DFT results

DFT (r2SCAN) gives BeGeO₄Pb (space group #8) an electronic permittivity by r2SCAN of 3.75.
DFT (r2SCAN) gives O₅PTa (space group #33) an electronic permittivity by r2SCAN of 3.42.
DFT (r2SCAN) predicts that AgBiP₂S₆ (space group #149) has an electronic permittivity by r2SCAN of 5.54.
DFT (r2SCAN) predicts that Br₂NNb (space group #11) has an electronic permittivity by r2SCAN of 4.68.